First-principles data

At the r2SCAN level, a substitutional phosphorus impurity at the calcium site in calcium fluoride (CaF₂) in Fm-3m (remark: this charge state isn't settled) shows a magnitude of the P displacement from its lattice site for defect charge +1 of 0.02 angstrom and a magnitude of the P displacement from its lattice site for defect charge 0 of 0.19 angstrom.